{"formula": "ZrAsS", "sg": "No. 71", "case": "(100) face, t_film = 5.4 Å", "xc": "DFT (r2SCAN)", "workfunction [eV]": 3.54}
{"formula": "Ga2Sc3N5", "sg": "No. 71", "xc": "PET-OMAD-S (machine-learned potential)", "atomic volume [A^3/atom]": 10.5}
{"formula": "HgCu2SiSe4", "sg": "No. 121", "case": "neutral V_Hg, vs. pure elements, 32 atoms/cell", "xc": "N12", "remark": "doubtful: it includes the strain energy of another functional's geometry", "defect formation enthalpy ΔHf [eV]": 1.01}
{"formula": "Ni2CoV", "sg": "No. 123", "xc": "BEEF-vdW", "remark": "doubtful: the average over energy may be far from the value at the Fermi level itself, and can even change the other way", "D(E) averaged from about 0.4 eV below to about 0.4 eV above EF [states/eV per atom]": 1.097}
{"formula": "GaIn6P7", "sg": "No. 44", "case": "Pb_In (site 3 of 3), 1/12 substitution", "xc": "hybrid DFT (HSE06)", "calculated widest DOS gap near the Fermi level EF [eV]": 0.801, "calculated gap between the highest occupied and lowest unoccupied levels [eV]": 0.000}
{"formula": "CaAuIn2", "sg": "Cmcm", "xc": "MS0", "D(E) averaged from about 0.4 eV below to about 0.4 eV above EF [states/eV per atom]": 0.301}
{"formula": "W3Nb2Ta", "sg": "No. 123", "case": "(110) face, t_film = 6.8 Å", "xc": "hybrid DFT (HSE06)", "workfunction [eV]": 4.83}
{"formula": "SnMgN2", "case": "(100) film, ~9 Å slab cut parallel to the {10-10} planes of the hexagonal parent structure", "xc": "DFT (PBEsol)", "E_vac − E_CBM [eV]": 4.48}
{"formula": "Sr8Pd5Au", "sg": "I-4", "case": "K substituting for Sr (next to 1 Au and 2 Pd), 1 in 16", "xc": "DFT (PBEsol)", "remark": "doubtful", "ΔE_sub [eV]": 1.09}
{"formula": "LaTa2Ru3", "sg": "P4/mmm", "case": "(110) surface, 4.4 Å film", "xc": "HSEsol+SOC", "remark": "doubtful", "D(E) averaged from about 0.2 eV below to about 0.2 eV above EF [states/eV per atom]": 0.575}
{"formula": "SrGeV2O8", "sg": "No. 147", "case": "neutral Vac_O (1-fold site), 36-atom supercell", "xc": "DFT (r2SCAN)", "avg. 1NN radial relaxation around the defect (+ outward, − inward) [Å]": 1.232, "maximum displacement of a host atom from its unrelaxed position [Å]": 1.232}
{"formula": "Ru2SrO6", "sg": "No. 162", "case": "Se_O, 1/18 substitution", "xc": "SevenNet-l3i5+D3(BJ) (machine-learned potential)", "remark": "doubtful: the cells may differ in a second way, such as a distortion that only some of them made, so their differences needn't come from the stated change", "ΔE_sub [eV]": 2.11}
{"formula": "AlMn2Si", "sg": "No. 123", "xc": "r2SCAN+rVV10", "heat of formation [eV/atom]": -0.23}
{"formula": "InGaB2As4", "sg": "P1", "case": "(010) surface, 9.2 Å film", "xc": "DFT (r2SCAN)", "ionization energy [eV]": 5.16}
{"formula": "Ba2NiPtGe6", "sg": "Amm2", "xc": "DFT (LDA)", "remark": "doubtful: it includes the strain energy of another functional's geometry", "mixing energy relative to BaNiGe3 and BaPtGe3 in the I4mm structure [meV per atom]": -1.260}
{"formula": "TiTaMoIr", "sg": "F-43m", "case": "(110) surface, 4.4 Å film", "xc": "DFT (r2SCAN)", "workfunction [eV]": 4.40}
{"formula": "Si2CN4", "sg": "No. 41", "case": "Rh_Si, 25% Rh doping", "xc": "hybrid DFT (HSE06)", "a-axis lattice constant [Å]": 5.619, "length of lattice vector b [Å]": 14.11, "cell parameter along the c axis [Å]": 4.879, "average distance from the dopant site to its 4 nearest neighbors [Å]": 1.938, "atomic volume change ΔΩ/Ω0 [%]": 2.889}
{"formula": "PtNbSi", "sg": "No. 62", "xc": "hybrid DFT (HSE06)", "remark": "doubtful: it includes the strain energy of another functional's geometry", "heat of formation [eV/atom]": -0.96}
{"formula": "MnV3", "sg": "No. 223", "case": "neutral Vac_Mn, 32-atom simulation cell, V-rich chemical potentials", "xc": "vdW-DF3-opt2", "defect formation enthalpy ΔHf [eV]": 2.70}
{"formula": "InRuNb6", "sg": "No. 200", "case": "Ir_Ru, 1/4 substitution", "xc": "DFT (r2SCAN)", "ΔE_sub [eV]": -0.89}
{"formula": "VCl3", "sg": "No. 162", "case": "neutral Vac_Cl, 24-atom supercell", "xc": "HSE06+D3(BJ)", "calculated gap between the highest occupied and lowest unoccupied levels [eV]": 0.424, "total magnetic moment per cell [Bohr magnetons]": 13, "maximum spin magnetic moment on a single atom [Bohr magnetons]": 2.129}
{"formula": "B-Nb2O5", "sg": "C2/c", "case": "Er substituting for Nb, 1 in 8", "xc": "DFT (PBEsol)", "total magnetic moment per cell [Bohr magnetons]": 5, "maximum spin magnetic moment on a single atom [Bohr magnetons]": 3.102}
{"formula": "W2GeSi3", "sg": "No. 71", "case": "(010) face, t_film = 4.0 Å", "xc": "DFT (PBEsol)", "surface energy σ [J m-2]": 2.38}
{"formula": "TaWMo2", "sg": "P4/mmm", "case": "neutral Mo vacancy, 32-atom cell, from the pure elements", "xc": "DFT (PBEsol)", "defect formation enthalpy ΔHf [eV]": 3.89}
{"formula": "In5P4Sb", "sg": "No. 44", "xc": "hybrid DFT (HSE06)", "a-axis lattice constant [Å]": 4.257, "length of lattice vector b [Å]": 21.32, "cell parameter along the c axis [Å]": 6.016, "calculated density [g/cm^3]": 4.986, "average nearest-neighbour interatomic distance [Å]": 2.579, "shortest interatomic distance [Å]": 2.551}
{"formula": "AuBa2Sb", "case": "(110) film, around 12 Å in thickness, indices relative to the ordered structure's axes", "xc": "hybrid DFT (HSE06)", "calculated band gap [eV]": 0.79}
{"formula": "W2S3Se", "sg": "No. 156", "case": "Cl_Se, 1/4 substitution", "xc": "r2SCAN+D3(BJ)", "ΔE_sub [eV]": 0.96}
{"formula": "tetragonal WBaO4", "case": "(001) face, t_film = 6.3 Å", "xc": "DFT (LDA)", "remark": "doubtful: it includes the strain energy of another functional's geometry", "surface energy σ [J m-2]": 0.49}
{"formula": "GaIn3As3Sb", "sg": "No. 25", "case": "Ge_As (next to 2 Ga and 2 In), 1/12 substitution", "xc": "hybrid DFT (HSE06)", "calculated gap between the highest occupied and lowest unoccupied levels [eV]": 0.000}
{"formula": "AgBS2", "case": "(001) film, around 9 Å in thickness, indices relative to the ordered structure's axes", "xc": "TASK", "ionization energy [eV]": 6.17}
{"formula": "VSnS4", "sg": "P2/c", "xc": "DFT (LDA)", "D(E) averaged from about 0.4 eV below to about 0.4 eV above EF [states/eV per atom]": 0.473, "spin polarisation in the vicinity of the Fermi level [%]": 40.88, "maximum spin magnetic moment on a single atom [Bohr magnetons]": 0.875}
{"formula": "ScAgSe2", "sg": "P212121", "case": "(100) surface, 7.9 Å film", "xc": "HISS+SOC", "ionization energy [eV]": 6.45}